At the PBEsol on r²SCAN geometries level, the mean line of the regular N atoms inside the electrode in a stack of amorphous Ta2O5 between TiN(001) electrodes (remark: one small model of the interface) shows a standard deviation over atoms of the initial-state N 1s shift of 0.05 eV.